DFT results

a Mg$_{3}$Ni$_{2}$(110) slab [Cmmm] (nonmagnetic calculation) was studied in r²SCAN, where its E$_{surf}$ equals 0.81 J/m².